Calculated properties

Within RPBE, Ti on Al's site in Al2Ti (space group Cmmm) (the 2d Al site, with the a axis shorter than b) (remark: it's magnetic in only some functionals) is found to have an on-site magnetic moment of the Ti point defect, component along the net moment of the supercell of 0.00 μ_B.